Simulation summary

| compound | case | functional | remark | result |
|---|---|---|---|---|
| OH(ads) on Ir(211) | - | optB88-vdW//rev-vdW-DF2 | the same calculation in rev-vdW-DF2 missed its lab check | energy of formation from H₂O(g) and H₂(g) -0.71 eV |
| additional O adatom on Ru(0001) already carrying 9.8 O atoms/nm² | 1.02 nm² cell | optB88-vdW//rev-vdW-DF2 | the same calculation in rev-vdW-DF2 missed its lab check on clean surfaces | energy of formation from H₂O(g) and H₂(g) 0.29 eV; change in adsorbate binding energy from the clean surface (positive = weakened, negative = strengthened) 0.98 eV |
| one N atom replacing one O atom in a-InGaZnO₄ at a reduced density of 5.53 g/cm³ | at an O site originally bonded to Ga at 1.88 Å, Zn at 1.96 Å, Zn at 2.03 Å, Zn at 2.12 Å, Fermi level at the conduction band minimum, against ½N2 and ½O2 | HSE06 | a learned potential made the glass; not checked against measurements, and a related check on crystals missed; one site in one model; includes a lasting rearrangement of the glass | formation energy at charge +1 4.93 eV |
| RhHF5 adsorbed on Rh(111) | - | r2SCAN+rVV10//rev-vdW-DF2 | the same calculation in rev-vdW-DF2 missed its lab check; the slab's lower magnetic state isn't used | ΔE_f (vs. Rh(s), HF(g), H₂(g)) 1.27 eV |
| Mo(CH₂CCH₂)(ads) on Mo(321) | - | optB88-vdW//rev-vdW-DF2 | the same calculation in rev-vdW-DF2 missed its lab check | ΔE_f (vs. Mo(s), CH₄(g), H₂(g)) 2.25 eV |
| NH₂ on the mixed cobalt/silicon-terminated CoSi₂ (110) surface | - | rev-vdW-DF2 | this method missed its lab check | energy of formation from NH₃(g) and H₂(g) -1.04 eV |